Computed values

Y-Cu-Al compound Y<sub>3</sub>CuAl<sub>5</sub> (P-62m), (10-10) surface, 12.0 Å slab by GGA-PBEsol (remark: doubtful) → density of states within about 0.2 eV of the Fermi level 0.502 states/eV per atom
Zr-Ta-Ir compound ZrTaIr<sub>2</sub> (P4/mmm), (110) surface, 4.2 Å slab by optB88-vdW → computed band gap 0.00 eV
Sc<sub>2</sub>Sb<sub>2</sub>Se<sub>3</sub>Te<sub>3</sub>, Pb substitutional on Sb (3-fold site) in a sheet, 12.5% Pb-doped by HSE06 (remark: doubtful) → work function 5.22 eV
H<sub>2</sub>Ti<sub>6</sub>O<sub>13</sub> (C2/m), neutral O-site vacancy (site 4 of 7), 42 atoms per supercell by GGA-PBEsol → net spin moment of the cell 2 μB, largest spin moment on one atom 0.315 μB